LuSr11O24 [Amm2] by HISS (remark: doubtful) -> calculated widest gap in the density of states around EF 3.995 eV
Sc2RuNi [P4/mmm], (110) surface, 6.7 Å film by GGA-PBEsol -> surface energy σ 2.0 J/m2
PtN2O2 [R-3m], point defect Pd_Pt, 1/7 substitution by CAM-B3LYP -> calculated widest gap in the density of states around EF 5.850 eV, calculated occupied-unoccupied gap 5.850 eV
Sr3SiO5 [P4/ncc], point defect Ge_O (4-fold site), 1/20 substitution by HSE -> calculated widest gap in the density of states around EF 2.490 eV, calculated occupied-unoccupied gap 2.490 eV
BaSrCaTaO6 [Cm] by GGA-PBEsol -> V/N 15 Å^3/atom
Ru4IrRh3Co2 [C2] by GGA-PBEsol -> DOS near EF (about ±0.4 eV) 1.141 states/eV per atom, spin polarization near the Fermi level -2.04 %, largest local magnetic moment (spin contribution) 0.950 μB, ΔE_mix vs. Immm Ru2Rh2Co and Immm Ru2Ir2Co -2.925 meV/atom
AlSr2O4 [I4/mmm] by GGA-PBEsol -> V/N 13 Å^3/atom
Rh3V2 (001) [Immm], 20.6 Å slab by r²SCAN -> surface energy σ 2.2 J/m2
Cu2SiS3, (010)-oriented slab, roughly 11 angstroms thick, using the ordered phase's crystallographic axes, outermost sulfur atoms replaced by selenium by TASK -> ionization potential (IP) 4.4 eV
AlLaO3 [Imma] by HSE -> calculated widest gap in the density of states around EF 5.220 eV, calculated occupied-unoccupied gap 5.220 eV; vs lab value: AlLaO3 (perovskite, R-3c): band gap 5.6 eV
MgBaO2 (100) [P4/nmm], 5.9 Å slab by HSE -> calculated direct gap Eg,dir 3.569 eV
Al2GaN2P [Cm] by PET-OMAD-S (machine-learned potential) -> bulk modulus B 131 GPa
MoSn5 [I4/mcm], (100) surface, 7.1 Å film by HSEsol -> electron work function 4.4 eV
HgSbAs [P3m1], (11-20) surface, 9.9 Å film by GGA-PBEsol -> calculated direct gap Eg,dir 0.503 eV
Ti8C3N4 [C2/m] by HISS -> DOS near EF (about ±0.4 eV) 0.216 states/eV per atom
In2Te3 [R-3c] by HSE -> calculated VBM–CBM gap 0.0 eV; vs lab value: In2Te3 (α, F-43m): band gap 1.2 eV (0 K)
PdNb2Zr2 [I4/mmm], point defect V_Pd⁰, supercell of 25 atoms by GGA-PBEsol -> DOS near EF (about ±0.4 eV) 0.972 states/eV per atom
Co2Cs4Se3SF2 [Cm] by r²SCAN -> V/N 24 Å^3/atom
In3Ga3P4As2 [Pmm2], neutral O interstitial, 24-atom cell, from the pure elements by HSE (remark: doubtful: it includes the strain energy of another functional's geometry) -> formation energy E_f -1.6 eV
Pt3Pd5Te12 [Pm] by GGA-PBEsol -> DOS near EF (about ±0.4 eV) 0.406 states/eV per atom, ΔE_mix vs. R-3m Pt2Te3 and R-3m Pd2Te3 9.241 meV/atom
Al4PdRu3 [Pmmm], point defect V_Al⁰ (next to 6 Al, 2 Pd and 6 Ru), supercell of 32 atoms by GGA-PBEsol -> DOS near EF (about ±0.4 eV) 0.649 states/eV per atom
HfSSe, 2D sheet by HSE -> ionization potential (IP) 6.4 eV
A15 SnMo3 [Pm-3n] by DFT-LDA -> DOS near EF (about ±0.4 eV) 0.592 states/eV per atom
ordered Zn0.625Hg0.375Se0.5Te0.5 [Cm] by r²SCAN -> V/N 28 Å^3/atom
Ca2SCl2 [R-3m], sheet, 3 layers by MACE-MPA-0+D3(BJ) (machine-learned potential) -> cleaving energy 0.2 J/m2
Ir8RuFe2 [C2/m] by DFT-LDA (remark: not the ground state; doubtful: it includes the strain energy of another functional's geometry) -> ΔE_mix vs. C2/m Fe3Ir8 and C2/m Ru3Ir8 0.386 meV/atom
AgRh3Ni4Pt [Cm] by HSE (remark: doubtful: the cell isn't fully relaxed) -> ΔEf -0.1 eV/atom
PtRu (10-11) [R-3m], 4.7 Å slab by HSE (remark: doubtful: it includes the strain energy of another functional's geometry) -> surface energy σ 2.3 J/m2
Cd2Al10Ag3Au9Sr6 [P2], small pair separation by HSE -> DOS near EF (about ±0.4 eV) 0.403 states/eV per atom
CdLi2SiTe4 [I-42m] by r²SCAN -> ΔEf -0.6 eV/atom
AlIr2TiY (100) [I-4m2], 8.0 Å slab by r²SCAN -> surface energy σ 1.7 J/m2
Ta5Si3 [Fmmm], point defect Cd_Ta (4-fold site), 1/20 substitution by HSE (remark: doubtful: it includes the strain energy of another functional's geometry) -> substitution energy E_sub 3.7 eV